* In2Te, (100) film, about 9 Å thick, with Ag for the outermost In: HSE06 hybrid DFT work function 4.77 eV
* ordered Hf0.5Zr0.5TaSi, film with its surfaces parallel to the (100) planes, about 8 Å thick: HISS work function 4.24 eV
* Cu2OTi3 (P4132), (001) facet, 5.0 Å film: BEEF-vdW work function 4.01 eV
* Fe2MnNi (P3m1), (11-20) facet, 7.3 Å film: r²SCAN+rVV10 work function 4.03 eV
* Hf2RhZn (P4/mmm), (110) facet, 11.6 Å film: HSE06 hybrid DFT work function 4.19 eV
* RbKPt2O4 (Amm2), (010) surface, 11.8 Å film: DFT (PBEsol) (remark: doubtful) work function 3.71 eV
* AlLa6Sb2, film with its surfaces parallel to the (10-10) planes, about 7 Å thick (on the ordered crystal's own axes): DFT (PBEsol) work function 2.80 eV
* AgAuCuIn3 (C2/m), (110) facet, 14.1 Å film: r²SCAN+SOC work function 4.23 eV
* Ag4Zn3Zr2 (Fmmm), (001) facet, 6.7 Å film: r2SCAN meta-GGA work function 4.41 eV
* Al5CoCuPt (P4mm), (110) facet, 6.0 Å film: HSE12s (remark: doubtful) work function 4.64 eV
* MnPd3Ga2 (P4/mmm), (110) surface, 8.9 Å film: HSE06 hybrid DFT work function 4.59 eV
* Ag4Au5Zn (P4/mmm), (101) facet, 11.4 Å film: vdW-DF3-opt1 work function 4.90 eV
* In3Ir2 (P-3m1), (0001) facet, 16.5 Å film: r²SCAN+SOC work function 4.40 eV
* Sc4HfAl2 (R-3m), (10-11) surface, 8.2 Å film: DFT-LDA work function 3.09 eV
* Bi4Ni (P4/nbm), (100) facet, 13.0 Å film: HISS+SOC work function 3.90 eV
* Mg4ScSe5 (I4/mmm), (100) facet, 7.7 Å film: DFT (PBEsol) work function 3.44 eV
* InScSr, film with its surfaces parallel to the (100) planes, about 7 Å thick (on the ordered crystal's own axes), with Mg for the outermost In: r2SCAN meta-GGA work function 3.06 eV
* AgCuGa4 (P4/mmm), (101) facet, 6.8 Å film: EV93 (remark: doubtful: the cells may differ in a second way, such as a distortion that only some of them made, so their differences needn't come from the stated change) work function 3.70 eV
* Bi2Ga2Sb2Te9, tin dopant on an antimony site (Sn_Sb) in a sheet, 1 in 4: r2SCAN meta-GGA work function 4.98 eV
* WZn3Zr4 (P4/mmm), (110) facet, 7.1 Å film: DFT (PBEsol) work function 4.20 eV
* ordered Hf0.25Zr0.75N (P4/mmm), (110) facet, 9.1 Å film: r²SCAN+SOC work function 1.99 eV
* Hf4MgN5, film with its surfaces parallel to the (001) planes, about 9 Å thick ({100} on the underlying cubic axes): r2SCAN meta-GGA work function 1.69 eV
* Ba2Au3 (R-3m), (11-20) surface, 11.9 Å film: HSE06 hybrid DFT work function 2.75 eV
* Nb5V (C2/m), (100) facet, 9.7 Å film: r2SCAN meta-GGA work function 3.69 eV
* MnFeS2 (P-4m2), sheet, 2 layers: r²SCAN+D3(BJ) (remark: doubtful) work function 5.26 eV
* ordered Hf0.5Zr0.5NbSn (I4mm), (100) facet, 4.0 Å film: SOGGA work function 4.02 eV
* NiPd3, film with its surfaces parallel to the (0001) planes, about 9 Å thick, with Zn for the outermost Pd: r2SCAN meta-GGA work function 4.66 eV
* AuIrSn4, film with its surfaces parallel to the (101) planes, about 11 Å thick ({111} on the underlying cubic axes): r2SCAN meta-GGA work function 4.28 eV
* Fe2PtPdNi2 (P4/mmm), (101) surface, 10.2 Å film: DFT (PBEsol) work function 4.68 eV
* Ba2IrO4 (I4/mmm), (100) facet, 10.0 Å film: SCAN+rVV10 work function 3.24 eV
* Sc2RuCo (P4/mmm), (110) surface, 6.6 Å film: HISS work function 4.09 eV
* AgAuSb (F-43m), (110) facet, 4.5 Å film: HSEsol (remark: doubtful) work function 4.86 eV